crystal  symmetry  method  result
Ga3 Hf2 Mn1  P6$_{3}$/mmc, No. 194  r2SCAN  Fermi-level density of states g(E$_{F}$) in the presence of SOC 0.45 per eV per atom
Ta4NiSi  I422  r2SCAN  mean imaginary part of the interband dielectric function from 800 to 2500 nm 46
Ga4 Pd1 Y1  Cmcm, No. 63  r2SCAN  enthalpy of formation -0.6 eV per atom
F8 Hg1 Li1 Mg2  Cmmm, No. 65  r2SCAN shifted to the HSE06 gap  refractive index n (λ → ∞) 1.73; ε$_{∞}$ 2.99; refractive index at 589 nm 2.37; Δn(λ → ∞) 0.417; optical anisotropy Δn (589 nm) 1.250; photon energy hν at the 1 per micron onset of direct absorption 1.77 eV
Ca2Ir2Zn3Ga  Cm  r2SCAN  enthalpy of formation -0.5 eV per atom
Se6 Ta3 Y1  P6$_{3}$22, No. 182  r2SCAN shifted to the HSE06 gap+SOC  refractive index n (λ → ∞) 3.48; ε$_{∞}$ 12.1; refractive index at 589 nm 4.16; Δn(λ → ∞) 0.399; optical anisotropy Δn (589 nm) 1.033; photon energy hν at the 1 per micron onset of direct absorption 1.33 eV
Ag1 Br1 Cl2 Cu1  P-1, No. 2  r2SCAN+rVV10  density of states effective mass for electrons 14 mₑ; conduction band effective density of states N$_{c}$ at room temperature 1.3e+21 cm⁻³; energy offset of the next same-spin conduction band 0.04 eV; effective hole mass 5.3 mₑ; hole DOS effective mass 9.4 mₑ; effective valence band density of states (300 K) 7.2e+20 cm⁻³
Rh1 Ta1 Ti2  P4/mmm, No. 123  r2SCAN  Fermi-level density of states g(E$_{F}$) in the presence of SOC 0.87 per eV per atom; E$_{coh}$ (SOC) 5.98 eV per atom
Co2 P1 S3  P2$_{1}$, No. 4  r2SCAN  G 95.6 GPa; elastic modulus 232 GPa; Poisson ratio (ν) 0.21; crystallographic density D$_{x}$ 4.99 g/cm³; modulus of hydrostatic compression 134 GPa; elastic anisotropy index Aᵁ 0.31
La6Ge2TeSe3  C2/m  r2SCAN+rVV10  number of 5d electrons per lanthanum atom in filled states 2.0; number of 4f electrons per lanthanum atom in filled states 0.2; centroid of the occupied La 4f PDOS (E$_{F}$ = 0) -2.04 eV; number of 4s electrons per germanium atom in filled states 1.3; centroid of the occupied Ge 4s PDOS (E$_{F}$ = 0) -7.59 eV; number of 4p electrons per germanium atom in filled states 3.0
Ga5 O14 Ti1 Y3  P321, No. 150  r2SCAN  bulk modulus B 156 GPa
Ba2PdPt4Sb3  P-4m2  r2SCAN  modulus of the palladium nuclear quadrupole coupling e²Qq/h 38.9 MHz; highest pure quadrupole resonance frequency of palladium 11.7 MHz
BaRh2Sb  R-3m  r2SCAN+rVV10  number of 5p electrons per barium atom in filled states 6.0; centroid of the occupied Ba 5p PDOS (E$_{F}$ = 0) -13.53 eV; number of 4d electrons per rhodium atom in filled states 8.7; centroid of the occupied Rh 4d PDOS (E$_{F}$ = 0) -2.13 eV; number of 5s electrons per antimony atom in filled states 1.6; centroid of the occupied Sb 5s PDOS (E$_{F}$ = 0) -10.29 eV
Ac1 Co2 O6 Pa1  R-3, No. 148  r2SCAN+U  distance to the convex hull 134 meV/atom; crystallographic density D$_{x}$ 7.21 g/cm³; spin-orbit-corrected formation energy per atom -2.793 eV per atom
Li4 O5 Pu1  I4/m, No. 87  HSE06  calculated band-gap energy 2.8 eV
Ga4 Pd1 Pt3 Y2  P-4m2, No. 115  r2SCAN  plasma energy 4.22 eV; rms electron group velocity at E$_{F}$ 4.99 ×10⁵ m/s; ρ$_{0λ}$ product 15.0 ×10⁻¹⁶ Ω m²; smallest intraband plasma frequency 2.51 eV; ω$_{p}$,max 4.85 eV; ρ × λ (best axis) 11.4 ×10⁻¹⁶ Ω m²
Ba1 Np1 Rb1 S4  I4mm, No. 107  r2SCAN+rVV10 shifted to the HSE06 gap  refractive index n (λ → ∞) 2.50; ε$_{∞}$ 6.25; refractive index at 589 nm 2.82; Δn(λ → ∞) 0.113; optical anisotropy Δn (589 nm) 0.452; photon energy hν at the 1 per micron onset of direct absorption 1.57 eV
Ag3 P1 S3  P2$_{1}$/c, No. 14  r2SCAN shifted to the HSE06 gap  refractive index n (λ → ∞) 2.68; ε$_{∞}$ 7.19; refractive index at 589 nm 2.96; Δn(λ → ∞) 0.091; optical anisotropy Δn (589 nm) 0.145; photon energy hν at the 1 per micron onset of direct absorption 2.59 eV
Cl8 Li2 Mn1 Sr1  P-1, No. 2  r2SCAN+U+rVV10 shifted to the HSE06 gap  refractive index n (λ → ∞) 2.00; ε$_{∞}$ 4.00; refractive index at 589 nm 2.15; Δn(λ → ∞) 0.057; optical anisotropy Δn (589 nm) 0.267; photon energy hν at the 1 per micron onset of direct absorption 1.78 eV
F1 S1 Sr1  Cmce, No. 64  r2SCAN+SOC  SOC-induced valence-band spin splitting 0.00 meV; α (VB spin splitting) 0.00 eV Å; conduction-band spin splitting 0.00 meV; spin-splitting coefficient α$_{CB}$ 0.00 eV Å
SrLa4In5  P4/mmm  r2SCAN  position of the reflectivity dip 660 nm; reflectivity at the bottom of the spectral dip 59 %
Ga1 O4 Rb1 Si1  P31c, No. 159  r2SCAN  density of states effective mass for electrons 0.46 mₑ; conduction band effective density of states N$_{c}$ at room temperature 7.8e+18 cm⁻³; energy of the next conduction band above the lowest one 1.68 eV; effective hole mass 3.6 mₑ; hole DOS effective mass 6.7 mₑ; effective valence band density of states (300 K) 4.3e+20 cm⁻³
Ca1 Co4 Ge4 Sn2  I-42m, No. 121  r2SCAN  G 71.5 GPa; elastic modulus 180 GPa; Poisson ratio (ν) 0.26; crystallographic density D$_{x}$ 7.45 g/cm³; modulus of hydrostatic compression 125 GPa; elastic anisotropy index Aᵁ 0.45
Sr2Cu3AgGa4  P-4m2  r2SCAN  intensity reflection coefficient at 450 nm 66 %; intensity reflection coefficient at 550 nm 73 %; intensity reflection coefficient at 633 nm 77 %; intensity reflection coefficient at 650 nm 77 %